According to HSE06, defect complex of an oxygen vacancy and an added nitrogen atom near the a-Al2O3/a-In3GaZn2O8 heterointerface (distance from interface 2 into the amorphous Al2O3: 0.4 Å) (remark: one site in one model; shallow levels aren't counted; includes a wider rearrangement of the stack) has a stable charge with the Fermi level at the VBM of amorphous In3GaZn2O8 of 4 e and a stable charge with the Fermi level at the CBM of amorphous In3GaZn2O8 of -1 e.
At the transition-state theory on optB88-vdW//r2SCAN+rVV10 level, the reaction C6H15OSi* + H* → C6H16OSi at a full inhibitor layer of butyl(dimethylamino)dimethylsilane (bound by SiMe2(nBu)(NMe2) + H* → SiC6H15* + C2H7N; 2.7 per nm²) on amorphous Al2O3 surface with an OH density of 7.2 nm⁻² (in-plane cell area 1.11 nm²) (remark: r2SCAN+rVV10 missed its lab check on layers' densities and losses; one patch of a glass that a learned potential made; the slab has a lower form) shows a log10 of the net rate per site in s⁻¹, ignoring competing reactions (150 °C) of 1.3, a log10 of the net rate per site in s⁻¹, ignoring competing reactions (250 °C) of 4.8, a log10 of the net rate per site in s⁻¹, ignoring competing reactions (350 °C) of 7.2 and a log10 of the net rate per site in s⁻¹, ignoring competing reactions (450 °C) of 8.8.
At the r2SCAN level, an O atom (neighbours Ga at 1.77 Å (which has 3 O), Ga at 1.88 Å (5 O), Zn at 2.00 Å (4 O); 3.02 Å from the defect) at an O vacancy (charge +1; the missing O was bonded to 2 Ga and 1 Zn; nearest metals Ga at 1.8 Å, Ga at 1.8 Å, Zn at 2.4 Å, Ga at 3.9 Å and In at 3.9 Å) in amorphous InGaZnO4 (remark: a learned potential made the glass; this form is never the stable one in HSE06) shows a net s spin on the atom (in its PAW sphere) of 0.003 electrons and a net p spin on the atom (in its PAW sphere) of 0.064 electrons.
According to scalar-relativistic PBE0, a free pair of neutral scandium and zirconium atoms (zero of energy at infinitely separated atoms, lowest electronic state obtained) (remark: not checked against measurements) has an interaction energy (0.6 Å apart) of 847.9 eV, an interaction energy (0.7 Å apart) of 514.0 eV, an interaction energy (0.8 Å apart) of 314.8 eV, an interaction energy (0.9 Å apart) of 193.4 eV, an interaction energy (1 Å apart) of 122.9 eV and an interaction energy (1.1 Å apart) of 78.54 eV.
At the vdW-DF2 level, Si(OEt)4 adsorbed on bare Ir(111) (molecular adsorption, coverage 0.98 nm⁻²) (remark: the same calculation in r2SCAN+rVV10 missed its lab check) shows an adsorption energy (negative if bound) of -0.95 eV.
At the HSE06 level, nitrogen incorporated in place of oxygen in an amorphous oxide of In, Ga and Zn in the atomic ratio 5:1:6 (first shell of the O site before the defect is introduced: Ga at 1.82 Å, Zn at 1.85 Å, In at 2.06 Å) (remark: a learned potential made the glass; not checked against measurements, and a related check on crystals missed; a single hole may be bound too weakly; one site in one model) shows an effective correlation energy U of -0.21 eV.
At the optB88-vdW//rev-vdW-DF2 level, the elementary step cyclo[CH2CHCHCHCHCHCHCH]* ⟶ cyclo[CCHCH2CHCHCHCHCH]* + H* on the Al-terminated (001) facet of θ-phase CuAl2 (remark: the same calculation in rev-vdW-DF2 missed its lab check; the surface itself rearranges) shows an activation barrier from the adsorbed reactant of 1.63 eV.
According to r2SCAN+rVV10, a freestanding HfO2 membrane with (201) faces and 5 cation layers, derived from the antipolar orthorhombic Pbca polymorph (indices defined for lattice constants 10.0, 5.2, 5.0 Å, nothing adsorbed) (remark: not checked against measurements; it may have no barrier to the lower form; only metastable) has a mean bond length of O bound to 2 cations (at the face with the lower vacuum level) of 2.04 Å, a mean Bader charge of O bound to 2 cations (at the face with the lower vacuum level) of -1.31 e, a mean bond length of O bound to 3 cations (at the face with the lower vacuum level) of 2.12 Å and a mean Bader charge of O bound to 3 cations (at the face with the lower vacuum level) of -1.30 e.
According to LAK on r2SCAN geometries, an In atom (bonded to 6 O; 3.36 Å from the defect) at an O vacancy (charge +2; the missing O was bonded to 3 In and 1 Ga; nearest metals In at 2.3 Å, In at 2.3 Å, Ga at 2.5 Å, In at 2.6 Å and In at 3.4 Å) in amorphous oxide with a metal composition of In:Ga:Zn = 5:1:3 (remark: such values missed their lab check, which had only other elements; a learned potential made the glass) has a quadrupole coupling C_Q of ¹¹⁵In of 248 MHz.
At the transition-state theory on r2SCAN+rVV10 level, the reaction N-H* + Ru(tmm)(CO)3 → N-Ru(CO)3(tmm·H)* (Ru(tmm)(CO)3 = tricarbonyl(trimethylenemethane)ruthenium) at a full inhibitor layer of methanesulfonic acid (bound by MeSO3H + NH2* → CH3SO3* + NH3; 3.4 per nm²) on amorphous Si3N4 with surface densities of 4.3 NH2 and 4.3 NH per nm² (1.16 nm² supercell, gas pressure 10 Pa) (remark: not checked against measurements; a higher saddle may lie on the way; from a constrained structure, not a true saddle; its edge-sharing tetrahedra may be unusually reactive; one patch of a glass that a learned potential made; the product can fall back, so it assumes a further step that takes 1 s; the slab has a lower form; the true top may be higher; with estimated vibrations) shows a log10 of the net rate per site in s⁻¹, ignoring competing reactions (150 °C) of -26.8, a log10 of the net rate per site in s⁻¹, ignoring competing reactions (250 °C) of -21.8 and a log10 of the net rate per site in s⁻¹, ignoring competing reactions (350 °C) of -19.9.
At the B3LYP-D4/C-PCM level, the third transition state in the aqueous cleavage of the Si-C bond of SiF3-CH3 (a cluster model of a low-k organosilicate) by water (helped by ethylenediamine) (3 further explicit waters, etchant at 1 mol/L, associative path; at this point: Si-C breaks and H transfer) shows a Si-C distance (bond to the leaving group) of 2.482 Å and a magnitude of the imaginary frequency of 1262 cm-1.
According to RPBE on r2SCAN geometries, silver substituting for nitrogen in ZrN [No. 225] (chemical-potential range limited by precipitation of the pure elements or by vacancies forming spontaneously, without other compounds as competing phases) (remark: not checked against measurements) has a solution energy (Zr-rich, Ag from bulk Ag) of 4.75 eV and a solution energy (N-rich, Ag from bulk Ag) of 6.72 eV.
At the r2SCAN-D4/SMD//B3LYP-D4 level, the reaction H2O + Si(OH)3(OHfF3) → Si(OH)4 + HfF3(OH) in aqueous solution (in pure water, 1 M undissociated molecules, continuum solvation only) (remark: checked against only a few measurements) shows a Gibbs energy of reaction at 25 °C of 2.8 kJ/mol.
At the LAK + Boltzmann transport with a constant mean free path level, V3Co [Pm-3n] (r2SCAN structure) (remark: not checked against measurements) shows a transverse orbital magnetoresistance Δρ/ρ (averaged over three axes, with field times mean free path at 100 T nm) of 0.67 %, a transverse orbital magnetoresistance Δρ/ρ (averaged over three axes, with field times mean free path at 1000 T nm) of 26 %, a longitudinal orbital magnetoresistance Δρ/ρ (averaged over three axes, with field times mean free path at 100 T nm) of 0.20 % and a longitudinal orbital magnetoresistance Δρ/ρ (averaged over three axes, with field times mean free path at 1000 T nm) of 3.3 %.
At the ωB97X-D3(BJ) level, the transition state of the gas-phase ligand metathesis of TiBr4 with Zn(C2H5)2 yielding Ti(C2H5)Br3 and Zn(C2H5)Br (on the singlet surface) shows a Zn-Br distance (forming bond) of 2.53 Å and a Zn-Br Mayer bond order (forming bond) of 0.41.
According to RPBE on r2SCAN geometries, Ru impurity in VN (vanadium(III) nitride) [P-6m2, #187] (chemical potentials bounded by the elemental phases or spontaneous vacancy formation, competing compounds not considered) (remark: not checked against measurements; this route is in doubt) has an equilibrium activation energy of diffusion as an interstitial, from its most stable site (V-rich) of 9.07 eV and an equilibrium activation energy of diffusion as an interstitial, from its most stable site (N-rich) of 11.02 eV.
According to LAK + Landauer transport, Al at the Σ = 9 (221)[1-10] symmetric tilt grain boundary in fcc Rh (taking the place of rhodium atoms, 1.15 solute atoms per square nanometre) (remark: the same calculation in r2SCAN missed its lab check on pure metals' clean boundaries; may not be converged) has a specific resistance added to the clean boundary's of 0.059 fΩ m², a specific resistance of 0.456 fΩ m², a mean electron reflection probability of 50.9 % and a Landauer conductance per area of 1.116 ×10¹⁵ S/m².
According to r2SCAN, the Sc_Si–H_i complex in 4H-carborundum [P6_3mc, #186] (4H polytype, charge 0, Cs symmetry, local vibrational mode: the 2nd highest of 4, a bend or wag of H across its bond to C) has a harmonic wavenumber of 1019 cm-1.
At the PW6B95-D3(BJ)//ωB97X-D3(BJ) level, the bimolecular gas-phase insertion step SiH2 + B(CH3)3 → CH3B(CH3)SiH2CH3 shows a reaction enthalpy at 298 K of -198.1 kJ/mol.
According to HSE06 on r2SCAN geometries, an O atom (neighbours Ga at 1.90 Å (which has 4 O), Ga at 1.90 Å (3 O), Ga at 2.01 Å (5 O); 2.61 Å from the defect) at an O vacancy (charge +1; the missing O was bonded to 1 Ga and 2 Zn; nearest metals Ga at 1.9 Å, Zn at 2.3 Å, Zn at 2.5 Å, Ga at 3.3 Å and Ga at 3.5 Å) in amorphous Ga-Zn oxide (Ga:Zn = 5:1) (remark: a learned potential made the glass; this form is never the stable one in HSE06) has a net s spin on the atom (in its PAW sphere) of 0.008 electrons and a net p spin on the atom (in its PAW sphere) of 0.056 electrons.
According to r2SCAN+rVV10, zincblende GaN with 12.5% Zr and 4.17% charge-compensating vacancies on the cation sublattice (zero pressure, one Ga40Zr6N48 SQS) (remark: not checked against measurements) has an energy relative to the wurtzite phase of 42.9 meV per formula unit.
At the r2SCAN+rVV10 level, the reaction P-O + HF → P-F + H-O of one molecule with one P-O bond in Si28B6P4O75 model of BPSG with three B and two P for every 14 Si (mean of representative bonds, n = 3) (remark: barely checked against measurements; the glass is a bond-switching model; probably about 0.2 eV too low, to judge by coupled cluster on molecules; the H passes by way of another atom; at some sites a higher saddle may lie on the way) shows a transition-state energy (relative to the free gas and the empty glass) of 0.83 eV and an activation barrier (from the molecule's lowest state beside the bond) of 1.44 eV.
According to CCSD(T)//PBE0-D3(BJ), the gas-phase reaction B(NEtMe)3 + NH3 → B(NH2)(NEtMe)2 + HNEtMe (remark: not checked against measurements; the barrier from the reactants' complex may be much higher) has an activation enthalpy at 298 K (one step, from separated reactants) of 119.5 kJ/mol.
According to HSE06+rVV10 on r2SCAN+rVV10 geometries, Pt/1H-MoS2 free-standing monolayer with two adjacent top-face S monovacancies (one Pt atom) (at its adsorption site for approach from above, sheet supercell of 79 atoms) has a highest filled level relative to the vacuum (on the atom's side) of -6.15 eV and a lowest empty level relative to the vacuum (on the atom's side) of -4.62 eV.
According to rev-vdW-DF2, GaCl3 adsorbed on the bare (111) facet of Cu (coverage 1.14 per nm², reacted: split into GaCl (on Cu) and 2 × Cl (on Cu), 2 Ga-Cl bonds opened) (remark: the same calculation in r2SCAN+rVV10 missed its lab check; counts from the monomer, though the vapour can be largely dimers) has a reactive adsorption energy from the gas (negative if exothermic) of -2.14 eV.
According to scalar-relativistic r2SCAN, a free pair of neutral titanium and xenon atoms (head-on approach along the lowest potential curve found, at the stated c.m. energy) (remark: not checked against measurements) has a distance of closest approach (at 300 eV) of 0.878 Å, a distance of closest approach (at 1000 eV) of 0.615 Å and a distance of closest approach (at 3000 eV) of 0.4303 Å.
At the PBEsol ΔSCF on r2SCAN+rVV10 geometries level, a C atom (in C4F6; bonded to 2 F and C, and to Si of the surface) of reacted hexafluorobutadiene (inserted into a surface Ge-Si bond) on H/Si0.5Ge0.5(100)-(2×1) with two H per dimer, one on each atom (0.82 nm⁻² coverage) (remark: not checked against measurements; one random arrangement of the alloy; other products may be lower) shows a core-level C 1s binding-energy shift (relative to C bonded to 2 F and C in gaseous C4F6) of -2.43 eV.
At the r2SCAN-D4//ωB97X-D3(BJ) level, the bimolecular gas-phase insertion step SiF2 + HfCl4 → Hf(SiClF2)Cl3 (remark: the same calculation in ωB97M-V missed its lab check on activation energies; DFT didn't confirm the whole path) shows a transition-state enthalpy at 298 K (relative to the separated reactants, singlet path, step 1 of 2) of -37.6 kJ/mol.
According to r2SCAN+rVV10, polar Pca2₁ Hf0.5Zr0.5O2 containing La on 6.25% of cation sites together with compensating O-site vacancies on 1.56% of O sites (ε = -3% (biaxial), (001) film, Hf15Zr15La2O63 SQS supercell, uniform P reversal, oxygen moving across the cation planes via a Pbcm structure) has a volume per cation site (at the transition state) of 32.75 Å³ and a calculated band gap (at the transition state) of 3.86 eV.
According to PBE0-D3(BJ)//ωB97X-D3(BJ), the gas-phase ion-pair formation e⁻ + GeMe3(NH2) → GeMe2(NH2)⁺ + CH3⁻ + e⁻ (remark: not checked against measurements) has a thermochemical threshold energy at 0 K of 9.25 eV.
At the LC-ωPBE-D3(BJ)/SMD//B3LYP-D4 level, the cleavage of the Zr–O bond by HCl in water for the Zr(OH)2F-OZr(OH)3 cluster model of ZrO2 (3 extra explicit H2O, [preassociated etchant] = 1 M, via initial coordination of the entering group to the metal) (remark: this method missed its lab check; the change with temperature is unreliable; the metal has fewer neighbors than in many solids, so may react far more easily than its film; the metal may hold too few waters; ωB97M-V's barriers on metals are below measured ones; forms with a further bridge, which can be much lower, were left out) shows a log10 of the Eyring rate per bond in s⁻¹ (80 °C, 1 mol/L of preassociated etchant) of 5.0.
At the HSE06 (relaxed in HSE06) level, substitutional N on the O site in amorphous In-Ga-O (In:Ga = 3:1) (O site, first coordination shell in the undefected structure: 3 In at 2.14, 2.19, 2.28 Å) (remark: a learned potential made the glass; not checked against measurements, and a related check on crystals missed; one site in one model) shows a transition level below conduction band (+1/0) of 0.04 eV, a transition level below conduction band (0/-1) of 0.54 eV, a transition level above valence band (+1/-1) of 2.12 eV, a transition level above valence band (+1/0) of 2.37 eV and a transition level above valence band (0/-1) of 1.87 eV.